Sr2CuCrO3S [P4/nmm], at 300 K | r²SCAN | 100 × F_cubic/F_harmonic at classical thermal displacements: 17 | percentage share of four-phonon interactions in the scattering of heat-conducting phonons: 17 | percentage contribution of tunneling to thermal conductivity: 12
MgGa2SnAs4 [#121], hole carriers | r2SCAN+SOC (remark: The undoped crystal's own electrons and holes change the coefficient by 10 μV/K or more up to 10¹⁸ per cm³ at 900 K, and the second set's often at heavier doping and lower temperature too. Those values hang on the gap, and on giving electrons and holes the same relaxation time. r2SCAN usually makes a gap too narrow. HSE06 gives these bands a gap of 1.10 eV) | 600 K Seebeck coefficient when doped to 1e+18 carriers per cubic centimeter: 578 μV/K | 600 K Seebeck coefficient when doped to 1e+19 carriers per cubic centimeter: 382 μV/K | 600 K Seebeck coefficient when doped to 1e+20 carriers per cubic centimeter: 203 μV/K | 600 K Seebeck coefficient when doped to 1e+21 carriers per cubic centimeter: 85 μV/K
ZrAsO4 [#8], 600 K | r²SCAN | 50% quantile of the κL-weighted phonon frequency distribution: 60 1/cm | 90% quantile of the κL-weighted phonon frequency distribution: 231 1/cm
BiGeF5 [#1] | r²SCAN (remark: signs depend on the cell's orientation) | e11 component of the piezoelectric stress tensor: -0.94 C/m² | e12 component of the piezoelectric stress tensor: -0.87 C/m² | e13 component of the piezoelectric stress tensor: -0.30 C/m² | e14 component of the piezoelectric stress tensor: -0.09 C/m² | e15 component of the piezoelectric stress tensor: 0.10 C/m² | e16 component of the piezoelectric stress tensor: -0.01 C/m²
AlWO4 [C2/m], electrons | HSE06+SOC | 600 K Seebeck coefficient when doped to 1e+18 carriers per cubic centimeter: -785 μV/K | 600 K Seebeck coefficient when doped to 1e+19 carriers per cubic centimeter: -587 μV/K | 600 K Seebeck coefficient when doped to 1e+20 carriers per cubic centimeter: -388 μV/K | 600 K Seebeck coefficient when doped to 1e+21 carriers per cubic centimeter: -190 μV/K
SiN2 [#205], hole carriers | r2SCAN+SOC | 600 K Seebeck coefficient when doped to 1e+18 carriers per cubic centimeter: 735 μV/K | 600 K Seebeck coefficient when doped to 1e+19 carriers per cubic centimeter: 537 μV/K | 600 K Seebeck coefficient when doped to 1e+20 carriers per cubic centimeter: 339 μV/K | 600 K Seebeck coefficient when doped to 1e+21 carriers per cubic centimeter: 149 μV/K
SnTa2O6 [C2/c], at 300 K | r²SCAN | lattice thermal conductivity: 3.2 W/mK | kL (no isotope scattering): 3.2 W/mK | lattice thermal conductivity at a grain size of 100 nm: 2.5 W/mK | lattice component of thermal diffusivity: 1.3 mm²/s | CV/V: 2.48 MJ/(m³ K) | anharmonic linewidth/frequency (heat-capacity-weighted, %): 3.3
TiSn6F16 [#15] | r2SCAN+rVV10 and r2SCAN | αh: 9.42 | mean energy of the longitudinal polar phonons: 37 meV